{"compound": "Ca2FH3", "space_group": "No. 26", "method": "DFT-HSE06", "D_calc [g/cm3]": 2.283, "mean nearest-neighbour distance [Å]": 2.301, "unit cell dimension a [Å]": 3.613, "unit-cell parameter b [Å]": 6.880, "lattice parameter c [Å]": 5.981, "mean separation ⟨d⟩ between fluorine and its 3 closest neighbors [Å]": 2.298}